DFT results

formula, space group, case, functional, remark, result
"HexSH adsorbed on diamond(100)-(2×1), with one H on each dimer atom", -, "coverage 0.99 per nm², intact", r2SCAN+rVV10, -, net QTAIM charge of the adsorbate -0.01 e; vacuum-level change caused by the adsorbate 0.06 eV
lone copper adatom on a pseudomorphic Al monolayer film on Ru(0001), -, -, transition-state theory on RPBE with r2SCAN+rVV10's prefactor, "not checked against measurements; the added element's arrangement is assumed; only a scale, as the barrier is under 3 kT", site-to-site jump frequency per path along the easiest direction at 100 °C 1.5e+11 s⁻¹; site-to-site jump frequency per path along the easiest direction at 250 °C 3.3e+11 s⁻¹; site-to-site jump frequency per path along the easiest direction at 400 °C 5.1e+11 s⁻¹
substitutional As on the Si site at the Si-terminated CoSi2(111)/β-Si3N4(0001) coincidence interface, -, "one solute atom per 0.49 nm², matched at 4:1 surface cells, rotated by 0°, Si3N4 strained by -1.2% and -1.2%", RPBE, "not checked against measurements; an idealized interface, with no sites tried inside the Si3N4", "ΔE_seg for the lowest-energy segregation site, bulk CoSi2 substitutional reference (negative = attractive) -0.11 eV"
Mo(110)-(2×1) with 0.5 ML of O in threefold hollow sites, -, "N atom (bonded to 3 C; one of 2 alike) of intact adsorbed 1,3-dimethylimidazol-2-ylidene, coverage 0.89 per nm²", r2SCAN on r2SCAN+rVV10 geometries, -, "Q_Bader of N (ground state) -1.33 e; atoms-in-molecules (AIM) charge on N with the core vacancy present and its charge counted -1.22 e; ΔN_Bader of the adsorbate (core-hole state minus ground state, overestimates charge transfer) 0.65"
hydroxylated α-Al2O3(0001) (15.3 bridging OH/nm²), -, "surface O atom (bonded to 2 Al, and to B of the adsorbate; accepting an H bond from O; 0.1 Å above the adsorbate-free surface's top heavy atom) beside the adsorbed product of the step O-H* + B2H6 → O-B2H5* + H2, coverage 0.73 per nm²", r2SCAN ΔSCF on r2SCAN+rVV10 geometries, "its lab check passed, but had no case like this; the product may have lower forms", "O 1s core ionization energy (relative to the vacuum level of the surface with no adsorbate, calibrated using one experimental peak) 535.59 eV; O 1s BE shift from the substrate signal 1.35 eV; O 1s XPS shift due to initial-state effects, measured from the substrate's own peak 0.93 eV; O 1s core-level shift from the substrate line (final-state part only) 0.42 eV"
wurtzite zinc oxide, -, "v_Zn defect, charge -1, spin 1/2, about Cs symmetry, nucleus: Zn with 4 O at 1.94 to 2.00 Å, 2.0 Å from the atom with the most spin, mean of 2 alike", r2SCAN on HSE06 geometries, the isotropic part lacks core polarization, isotropic hyperfine coupling constant of ⁶⁷Zn -18.0 MHz; axial component (A∥ − A_iso)/2 of the ⁶⁷Zn hyperfine tensor -1.92 MHz
atomic O coadsorbed with 2.9 preadsorbed PF3 per nm² on Ir(111), -, 1.03 nm² cell, rev-vdW-DF2, this method missed its lab check on clean surfaces, formation energy relative to H2O(g) and H2(g) 0.52 eV; adsorption energy penalty vs. the clean surface (positive = weaker binding) 0.08 eV
O vacancy in the near-interface region of amorphous HfO2 on a single MoS2 layer, -, "5.2 Å into the amorphous HfO2 from interface 1, at a site bonded to 4 Hf", HSE06+D3(BJ), one site in one model; one charge is only metastable; a nearby site is lower; a lower state of another sort isn't counted; not converged with the cell's size; a lower structure may be missing; this method missed its lab check, "Fermi level at the +2/+1 charge-state crossover, relative to the monolayer MoS2 VBM 3.13 eV; transition level below conduction band of monolayer MoS2 (+2/+1) -1.01 eV; (+2/+1) charge transition level above the a-HfO2 VBM 3.98 eV; CTL (+2/+1) depth below the a-HfO2 CBM 1.57 eV; Fermi level at the +2/0 charge-state crossover, relative to the monolayer MoS2 VBM 2.86 eV; transition level below conduction band of monolayer MoS2 (+2/0) -0.74 eV"
F impurity at the coincidence interface of (110)-oriented Mo and (0001)-oriented Ti, -, "one solute atom per 1.05 nm², matched at 15:14 surface cells, rotated by 0.4°, Ti strained by 1.4% and -0.6%", GGA-PBEsol, "the same calculation in r2SCAN missed its lab check; an idealized interface, with no sites tried inside the Ti; the partner has distorted; a lower, rearranged form isn't counted", "change in Griffith work of interfacial separation per solute atom (Rice-Wang, negative if embrittling), solute on the molybdenum fracture surface -0.39 eV"
zinc-blende silicon carbide, -, "F_i defect, charge +1", HSE06 (partly with r2SCAN force constants) + T-matrix, "not checked against measurements; the defect's scattering is probably a little low; a weak resonance can come from the cell's size; from a small supercell, whose images affect the defect strongly; rough, as an atom is too loosely held to be harmonic", resonant frequency of phonon–defect scattering 2.3 THz
Ga2O3 in the amorphous phase, -, "O atom (neighbours Ga at 1.84 Å (which has 4 O), Ga at 1.89 Å (4 O), Ga at 2.01 Å (6 O)), defect-free, quenched sample 3, 1 eV broadening, energy scale calibrated to ZnO's measured peak", r2SCAN with a full core hole, such values missed their lab check; a learned potential made the glass, "photon energy at which the O K-edge absorption cross section first reaches 0.25 Mb 532.73 eV; absorption-weighted mean photon energy ⟨E⟩ at the O K edge from 528 to 548 eV 538.90 eV; energy position of peak 1 of 4 in the O K-edge X-ray absorption near-edge structure 534.8 eV; E_peak (O K-edge XAS, 2nd of 4 peaks) 536.9 eV; position of the 3rd of 4 oxygen K-edge X-ray absorption peaks 538.7 eV; energy of the 4th of 4 peaks in the oxygen K-edge X-ray absorption spectrum 545.2 eV"
clean C54-TiSi2(001), -, "reaction [C5H4N]* + Ru(tmm)(CO)3 → [C5H4N]Ru(tmm)(CO)2* + CO (Ru(tmm)(CO)3 = tricarbonyl(trimethylenemethane)ruthenium) at a full inhibitor layer of pyridine (bound by pyridine → C5H4N* + H*; 3.8 per nm²), less one molecule per cell,, 1.57 nm² cell", r2SCAN+rVV10, "not checked against measurements; a structure isn't fully relaxed; from a constrained structure, not a true saddle; the slab has a lower form; the true top may be higher", E_TS relative to the separated reactants 1.93 eV; ΔE‡ (from the adsorbed state) 2.59 eV
perovskite-type LaAlO3, -, "(111) film at +2% biaxial strain, space group R-3c", r2SCAN+rVV10, not checked against measurements, calculated band-gap energy 4.37 eV
antipolar orthorhombic (Pbca) HfO2 with Ca on 3.12% of the cation sites and compensating vacancies on 1.56% of the O sites, -, "clamped to the polar phase's (111) plane at -1% biaxial strain, in its own lowest orientation, one quasi-random Hf31CaO63 cell", HSE06 on r2SCAN+rVV10 geometries, not checked against measurements, calculated band-gap energy (counting any defect levels) 5.45 eV
Al-terminated NiAl(100) with one Ni atom 1.4 Å below the surface replaced by Ge, -, -, rev-vdW-DF2, "metastable, as the impurity lies over 1 eV lower away from the site", Δz of Ge from the topmost clean-surface atoms (positive outward) -1.46 Å; Ge offset from the lattice site 0.13 Å; nearest-neighbor Ge–Al distance 2.57 Å; nearest-neighbor Ge–Ni distance 2.67 Å; atoms-in-molecules (AIM) charge of germanium -1.44 e; largest host-lattice atomic displacement u_max 0.27 Å
gas-phase reaction As(OiPr)3 → As(OH)(OiPr)2 + propene, -, -, ωB97M-V//PBE0-D3(BJ), not checked against measurements, "enthalpy of activation, ΔH‡, at T = 298 K for one step 241.0 kJ mol⁻¹; single-step barrier height in Gibbs free energy at 298 K and 1 bar 239 kJ mol⁻¹; single-step barrier height in Gibbs free energy at 500 K and 1 bar 237 kJ mol⁻¹; single-step barrier height in Gibbs free energy at 700 K and 1 bar 235 kJ mol⁻¹"
gas-phase reaction SiH3(NsBu2) + H2O → SiH2(NsBu2)(OH) + H2, -, -, PBE0-D3(BJ), not checked against measurements; the barrier from the reactants' complex may be much higher, "single-step enthalpy barrier at 298 K from separated reactants 121.8 kJ mol⁻¹; entropic term ΔS‡ of the one-step barrier at 298 K and 1 bar, measured from separated reactants -164 J/(mol K)"
2×1-reconstructed (100) face of germanium with each row consisting of identically oriented OH–Ge–Ge–H dimers, -, "band of the Ge-O stretch of OH bonded to Ge (one mode per cell) at the reacting site after the step O-H* + Hf(NEtMe)4 → O-Hf(NEtMe)3* + HNEtMe, 1.3 nm² cell", rev-vdW-DF2, the product may have lower forms, average interatomic distance in the bonds that stretch 1.811 Å
tetragonal (P42/nmc) ZrO2 co-doped with 6.25 at.% In and 6.25 at.% Ta (cation basis), -, "stress-free, one quasi-random Zr28In2Ta2O64 cell", r2SCAN+rVV10, -, average Z*_Born(In) 3.64 e; average Z*_Born(Zr) 5.44 e; average Z*_Born(Ta) 6.31 e; average Z*_Born(O) -2.69 e
amorphous ternary oxide containing indium and zinc in a mole ratio of 5 to 1, -, "Zn atom (bonded to 4 O; 3.55 Å from the defect) at an O vacancy holding one H (charge +1; as H on metal; the missing O was bonded to 4 In and 1 Zn; nearest metals Zn at 1.9 Å, In at 2.4 Å, In at 2.6 Å, In at 2.8 Å and In at 2.8 Å)", LAK on r2SCAN geometries, such values missed their lab check; a learned potential made the glass, ⁶⁷Zn NMR quadrupolar coupling parameter C_Q 18.1 MHz
clean Cu(111) surface, -, "Ru atom (in O3Ru; bonded to 3 O, and to 2 Cu of the surface) of the adsorbed product of the step RuO4 → RuO3* + O*, coverage 1.14 per nm²", r2SCAN on r2SCAN+rVV10 geometries, the product may have lower forms, "Q_Bader of Ru (ground state) 1.26 e; atoms-in-molecules (AIM) charge on Ru with the core vacancy present and its charge counted 0.88 e; ΔN_Bader of the adsorbate (core-hole state minus ground state, overestimates charge transfer) 1.15"
wurtzite cadmium sulfide, No. 186, W_Cd defect, DD-RSH-CAM, "spin-orbit coupling matters here, and is left out; less sure for a partly filled d or f shell", trap level E_t − E_v (3+/2+) 0.36 eV; trap depth E_c − E_t (3+/2+) 2.45 eV; trap level E_t − E_v (2+/+) 2.06 eV; trap depth E_c − E_t (2+/+) 0.75 eV
Al (aluminum), No. 225, vanadium on an aluminum site at a coherent twin boundary (CTB) on (111), PBEsol on r2SCAN geometries, not checked against measurements; the reference site may not be converged; this method finds another magnetic state, "E_seg at the site nearest the fault plane, negative for binding -0.008 eV"
α-quartz silica, No. 154, "Mg_Si-v_O complex, charge +1, spin 1/2, about C1 symmetry, nucleus: Si with 4 O at 1.58 to 1.81 Å, part of the defect, 5.81 Å from the atom with the most spin", PBEsol on HSE06 geometries, "HSE06, which gave the structure, may spread the hole too far", ∫(ρ↑ − ρ↓) dV over the atom's Voronoi cell 0.000 electrons